Computed values

GGA-PBEsol predicts that Ni2AgSn (Cmcm) has a formation energy from the elements of -0.08 eV/atom. r²SCAN predicts that TaRh$_4$Al$_5$ intermetallic (P4/mmm) has a formation energy from the elements of -0.99 eV/atom. RPA@r²SCAN predicts that Hf2GaO (R3m) has a formation energy from the elements of -1.38 eV/atom. AM05 predicts that BeMgCd$_2$Te$_4$ (beryllium magnesium cadmium telluride) (P$\bar{4}$2m) has a formation energy from the elements of -0.46 eV/atom. GGA-PBEsol gives Ba$_2$Zn$_4$Bi$_3$P (barium zinc bismuth phosphide) (C222) a formation energy from the elements of -0.39 eV/atom. r²SCAN predicts that Fe$_3$GaPb$_2$ intermetallic (P6/mmm) has a formation energy from the elements of 0.24 eV/atom. DFT-LDA gives SrCa$_3$S$_4$ (strontium calcium sulfide) (R$\bar{3}$m) a formation energy from the elements of -2.52 eV/atom. vdW-DF-cx predicts that Au$_4$Al intermetallic (I4/m) (remark: doubtful: it includes the strain energy of another functional's geometry) has a formation energy from the elements of -0.21 eV/atom. GGA-PBEsol predicts that BaLaNi2As2 (P-3m1) has a formation energy from the elements of -0.93 eV/atom. optB86b-vdW gives Sc$_2$WC$_2$ (scandium tungsten carbide) (C2/c) (remark: doubtful: it includes the strain energy of another functional's geometry) a formation energy from the elements of -0.57 eV/atom. RPA@r²SCAN gives HfTiNbSn intermetallic (P4mm) a formation energy from the elements of -0.29 eV/atom. r²SCAN predicts that Cs$_2$I$_2$KNaO (Immm) has a formation energy from the elements of -1.57 eV/atom. r²SCAN predicts that CaAg$_2$Te$_2$ (calcium silver telluride) (P$\bar{3}$m1) has a formation energy from the elements of -0.82 eV/atom. vdW-DF-C09 predicts that Ti3CN2 (I4/mmm) (remark: doubtful: it includes the strain energy of another functional's geometry) has a formation energy from the elements of -1.88 eV/atom. mBEEF predicts that LiCo2Si (Fm-3m) has a formation energy from the elements of -0.43 eV/atom. r²SCAN predicts that Zr$_3$TiBi$_2$Sb$_2$ (zirconium titanium bismuth antimonide) (P3m1) has a formation energy from the elements of -0.56 eV/atom. r²SCAN+rVV10 gives RhAu2Zn3 (P4/mmm) a formation energy from the elements of -0.32 eV/atom. vdW-DF2 predicts that PtS$_3$TeZr (P3m1) has a formation energy from the elements of -0.85 eV/atom. DFT-LDA gives trigonal SrCdO2 (P3121) a formation energy from the elements of -2.08 eV/atom. GGA-PBEsol predicts that RbLiMgCl$_4$ (rubidium lithium magnesium chloride) (I4mm) has a formation energy from the elements of -1.81 eV/atom. rMS-RPBEl gives VAs4 (C2/c) (remark: doubtful: it includes the strain energy of another functional's geometry) a formation energy from the elements of -0.13 eV/atom. PET-OMat-S (machine-learned potential) predicts that Ge$_7$PbSn$_4$ (P3m1) has a formation energy from the elements of 0.11 eV/atom. HSE gives Cu$_2$Se$_3$Si (Imm2) (remark: doubtful: it includes the strain energy of another functional's geometry) a formation energy from the elements of -0.41 eV/atom. LAK predicts that Pt$_7$Sn intermetallic (Fm$\bar{3}$m) has a formation energy from the elements of -0.17 eV/atom. optB88-vdW predicts that BaAg$_2$PtAu intermetallic (I4mm) has a formation energy from the elements of -0.45 eV/atom. rVV10 gives Sb2Se2Te (R3m) a formation energy from the elements of -0.22 eV/atom. DFT-LDA predicts that AsCa$_2$MgP (Cmc2$_1$) has a formation energy from the elements of -1.13 eV/atom. r²SCAN predicts that Y$_2$LuAlO$_6$ (yttrium lutetium aluminum oxide) (R$\bar{3}$) has a formation energy from the elements of -3.64 eV/atom. SCAN predicts that Ti3Mo2Zr3C8 (P3m1) (remark: doubtful: it includes the strain energy of another functional's geometry) has a formation energy from the elements of -0.14 eV/atom. SOGGA predicts that Y$_3$PtGa$_3$Si$_2$ (yttrium platinum gallium silicide) (P$\bar{6}$2m) has a formation energy from the elements of -0.90 eV/atom. HSE gives AsAuC$_2$Mo$_4$ (P$\bar{6}$m2) a formation energy from the elements of -0.01 eV/atom. r²SCAN+D3(BJ)-ATM gives AlGa$_3$N$_3$P (Cm) a formation energy from the elements of -0.60 eV/atom.